bare W(110) slab, reaction [C6H6N]* + Si(OH)(OtBu)3 → OH* + [C6H6N]Si(OtBu)3* (Si(OH)(OtBu)3 = tris(tert-butoxy)(hydroxy)silane) at a full inhibitor layer of aniline (bound by aniline → C6H6N* + ½ H2; 2.7 per nm²), 1.48 nm² supercell
functional: r2SCAN+rVV10
remark: not checked against measurements; an unconfirmed saddle
energy of the transition state with respect to the separated reactants: 0.37 eV
barrier height measured from the adsorbed state: 1.50 eV

bare Cu(111) slab, reaction Co(CO)3(NO) → Co(CO)2(NO)* + CO* at a full inhibitor layer of aniline (bound by aniline → C6H6N* + ½ H2; 5.4 per nm²), 1.48 nm² supercell
functional: rev-vdW-DF2//r2SCAN+rVV10
remark: not checked against measurements; a surface atom is drawn up, over an unknown barrier; an unconfirmed saddle
energy of the transition state with respect to the separated reactants: 2.07 eV
barrier height measured from the adsorbed state: 2.32 eV
increase in TS energy caused by the inhibitor, relative to the uninhibited surface, each at its best site: 2.49 eV

bare Ru(0001) slab, reaction Cu(dmap)2 → Cu(dmap)* + dmap* (Cu(dmap)2 = bis(1-dimethylamino-2-propoxo)copper), 1.57 nm² supercell
functional: r2SCAN+rVV10
remark: this method missed its lab check on barriers; a higher saddle may lie on the way
energy of the transition state with respect to the separated reactants: -3.28 eV

a-HfO2 (6.7 OH/nm²), reaction O-[C3H9Si]* + ZrCl4 → O-ZrCl3* + [C3H9Si]Cl at a full inhibitor layer of (dimethylamino)trimethylsilane (bound by SiMe3(NMe2) + H* → SiC3H9* + C2H7N; 2.5 per nm²), less one molecule per cell,, 1.19 nm² supercell
functional: ωB97M-V//r2SCAN+rVV10
remark: not checked against measurements; one patch of a glass that a learned potential made
energy of the transition state with respect to the separated reactants: -0.15 eV
barrier height measured from the adsorbed state: 2.29 eV
ΔE_rxn (separated reactants → adsorbed products): -1.17 eV
ΔE, separated reactants → separated products: -0.63 eV

clean TiN(100) surface, reaction RuO4 → RuO3* + O* at a full inhibitor layer of benzaldehyde (bound by benzaldehyde → benzaldehyde*; 2.2 per nm²), less one molecule per cell,, 1.78 nm² supercell
functional: optB88-vdW//r2SCAN+rVV10
remark: not checked against measurements; from a constrained structure, not a true saddle; its electronic state is in doubt
energy of the transition state with respect to the separated reactants: -6.14 eV
increase in TS energy caused by the inhibitor, relative to the uninhibited surface, each at its best site: -0.07 eV

a-SiO2 (4.1 OH/nm²), reaction [C7H5O2]* + MoCl5 → Cl* + [C7H5O2]MoCl4 at a full inhibitor layer of benzoic acid (bound by PhCOOH + OH* → C7H5O2* + H2O; 3.4 per nm²), less one molecule per cell,, 1.45 nm² supercell
functional: rev-vdW-DF2//r2SCAN+rVV10
remark: not checked against measurements; one patch of a glass that a learned potential made; the slab has a lower form
energy of the transition state with respect to the separated reactants: 0.94 eV
barrier height measured from the adsorbed state: 2.11 eV
ΔE_rxn (separated reactants → adsorbed products): -0.32 eV
ΔE, separated reactants → separated products: 0.16 eV